First-principles data

According to r2SCAN, yttrium in aluminum at 750 K has a solute relaxation volume of 18.1 Å^3. At the r2SCAN+rVV10 level, Pm-3m LaZn(110) on P63/mmc Ru(0001), fit 4 shows an ideal work of separation of 3.50 J/m², a shortest interatomic distance across the interface of 2.53 Å and a ΔΦ (LaZn relative to Ru) of -1.93 eV. At the r2SCAN level, Mn1 Si2 Tb1(061) surface [Cmcm, #63] shows a surface energy σ of 1.26 J/m². According to r2SCAN+rVV10 with HSE06 band edges, R-3 Pd20Te7(01-12) on Imma MgB7(010) (remark: this method failed a lab check: a barrier's change between two metals on one substrate) has an electron injection barrier of 1.33 eV and a hole injection barrier of 0.825 eV. According to r2SCAN+rVV10, P42/mnm MgF2(101) on Pm-3m SrMnO3(111), fit 2 has an ideal work of separation of 1.55 J/m², a shortest interatomic distance across the interface of 1.98 Å and a potential step due to the interface dipole of 1.65 eV. According to r2SCAN+rVV10, MgAg(110) grown on TiSi2(111) (Fddd), coincidence cell 3 has an ideal work of separation of 1.62 J/m², a shortest interatomic distance across the interface of 2.43 Å and a ΔΦ (MgAg relative to TiSi2) of -0.403 eV. According to r2SCAN+rVV10 with HSE06 band edges, P6322 Ni3N(11-21) on Pnma InSbS3(001) (remark: this method failed a lab check: a barrier's change between two metals on one substrate) has an electron injection barrier of 0.410 eV and a hole injection barrier of 1.74 eV. At the r2SCAN+rVV10 level, Sb(0001) on SnO2(101) (rutile structure) (remark: this method failed a lab check: a work of adhesion's change between two substrates) shows an ideal work of separation of 0.640 J/m², an interfacial work of adhesion (bounded above by 2γ of the metal) of 0.601 J/m² and a Young–Dupré contact angle of 0 deg. According to r2SCAN+rVV10, cubic TaN(100) grown on RhSi(100) has an ideal work of separation of 2.37 J/m², a shortest interatomic distance across the interface of 2.52 Å and a ΔΦ (TaN relative to RhSi) of -1.45 eV. According to r2SCAN+rVV10 with HSE06 band edges, a Nb(110)/Al5C3N(0001) stack (remark: this method failed a lab check: a barrier's change between two metals on one substrate) has an electron injection barrier of 0.691 eV and a hole injection barrier of 1.61 eV. At the r2SCAN+rVV10 level, Si(100) grown on Sr2Sn(001) shows an ideal work of separation of 1.59 J/m², a shortest interatomic distance across the interface of 2.66 Å and a potential step due to the interface dipole of 2.24 eV. According to r2SCAN+rVV10 with HSE06 band edges, a Fe(100)/Zn2SnO4(010) [spinel (110)] stack (remark: this method failed a lab check: a barrier's change between two metals on one substrate) has an electron injection barrier of -0.0838 eV and a hole injection barrier of 2.90 eV. At the r2SCAN+rVV10 level, Cu3Au(111) on LiNbO3(11−20) (lithium niobate structure) shows a vertical distance across the interface of 1.89 Å. At the HSE06 + spin-orbit coupling level, the interface of Al0.125Ga0.875As0.25P0.75 with Ga0.5Al0.5P on a (001) GaP substrate shows an electron barrier from Al0.125Ga0.875As0.25P0.75 into Ga0.5Al0.5P of -0.224 eV, a hole barrier from Al0.125Ga0.875As0.25P0.75 into Ga0.5Al0.5P of 0.432 eV, a theoretical band gap Eg of Al0.125Ga0.875As0.25P0.75 of 2.00 eV and a theoretical band gap Eg of Ga0.5Al0.5P of 2.21 eV. At the r2SCAN level, Cl1 La1 Nb2 O7 Rb2 [P4/mmm, #123] shows a bulk modulus of 61 GPa. According to r2SCAN with hybrid band edges, the a-Hf0.7Y0.3O1.85/GaN interface (remark: a learned potential made the glass) has a valence band offset (VBO, barrier for holes) of 1.17 eV.